DFT results

formula; space group; functional; phonon-limited resistivity at 300 K [μΩ cm]
Ti2Si3; Fdd2; PBEsol; 54.1
Ti3Si; I4/mmm; r2SCAN; 44.3
BaCaAgAu2; I-4m2; r2SCAN; 19.7
TaNbW3; I4mm; r2SCAN; 4.9